formula; system; functional; Ti-O Wiberg bond order (bond to the leaving group); intrinsic atomic orbital charge on the central Ti [e]; intrinsic atomic orbital charge on the leaving O [e]
second TS for breaking the Ti-O bond of Ti(OH)3-OTi(OH)3 (model cluster for TiO2) by H2O2 in water without O-O scission; "3 further explicit waters, etchant at 1 mol/L, a path on which the metal first binds the new group; at this point: H transfer"; ωB97M-V/SMD//B3LYP-D4; 0.98; 1.50; -0.73
fourth transition state in the aqueous cleavage of the Ti-O bond of Ti(OH)3-OSi(OH)3 (a cluster model of a silicate of Ti) by H3PO4; "3 further explicit waters, etchant at 1 mol/L, a path on which the metal first binds the new group; at this point: Ti-O breaks"; ωB97M-V/SMD//B3LYP-D4; 0.09; 1.50; -0.90